Compound; Space group; Functional; Remark; Enthalpy of formation [eV per atom]
Ag3RhPt5; Fmm2, orthorhombic; DFT-PBEsol; -; 0.09
Mg2GeSiO6; Cc, monoclinic; vdW-DF-C09; doubtful: it includes the strain energy of another functional's geometry; -2.69
Y3NbO7; C222_1, orthorhombic; SCAN; doubtful: it includes the strain energy of another functional's geometry; -3.68
Zn2Al3; P-3m1, trigonal; PET-OMAD-S (machine-learned potential); -; 0.04
Tl2ReBr6; C2/m, monoclinic; SCAN; "not the ground state; doubtful: it includes the strain energy of another functional's geometry"; -0.76
Pd8InSn2; Immm, orthorhombic; DFT (r2SCAN); -; -0.50
Hf2TiTe6; P-31m, trigonal; r2SCAN-L; doubtful: it includes the strain energy of another functional's geometry; -0.89
Pd3Cu3Au2; Cmmm, orthorhombic; hybrid DFT (HSE06); doubtful: it includes the strain energy of another functional's geometry; -0.18
Ni2CuSn; Pmmm, orthorhombic; DFT (r2SCAN); -; -0.05
Ni4AgAl5; P4/mmm, tetragonal; DFT-PBEsol; -; -0.56
Ga2Se5; I4/m, tetragonal; hybrid DFT (HSE06); -; -0.44
Rb3Tl2AgO2S; P-4m2, tetragonal; MACE-MPA-0 (machine-learned potential); -; -0.74